| Formula | Space group | Case | Functional | Bulk modulus B [GPa] |
|---|---|---|---|---|
| Mg2Zn3S3Te2 | R3m | - | MACE-MPA-0 (machine-learned potential) | 48 |
| TiGeO4 | I-4 | - | HSE | 13 |
| ZnAl2Te4 | P-42m | - | r²SCAN | 39 |
| HgMn6Se7 | I-4m2 | - | MACE-MPA-0 (machine-learned potential) | 40 |
| InAsS | C2/m | lattice fixed to that of InSbS | rev-vdW-DF2 | 9 |
| Ta8Ru3Cu5 | P4mm | - | GGA-PBEsol | 225 |
| SrAg2Te2 | C2/c | - | HSE | 32 |
| SrMg2Au2Sn2 | R-3m | - | PET-MAD-S 1.6 (machine-learned potential) | 52 |